The (110) surface of Cu2MgSnTe4 [I-42m] was studied in r2SCAN+rVV10 (remark: may be polar), where its E_surf equals 0.53 J/m².

Within GGA-PBEsol, Ba2Pd9Sb3(11-1) [No. 15] is found to have an E_surf of 0.95 J/m².

Within r2SCAN+rVV10, GeAs2Te4(10-14) [No. 160] is found to have an E_surf of 0.41 J/m².

Within r2SCAN+rVV10, Mg2NbN3(100) [No. 63] is found to have an E_surf of 1.33 J/m².